Q: What does rev-vdW-DF2 give for CH3CHCH adsorbed on Ru(10-11)?
A: The minimum adsorbate–surface C–Ru distance is 2.04 angstrom, the minimum adsorbate–surface H–Ru distance is 1.91 angstrom, the longest C-H bond length in the adsorbate is 1.18 angstrom and the longest C-C bond length in the adsorbate is 1.51 angstrom.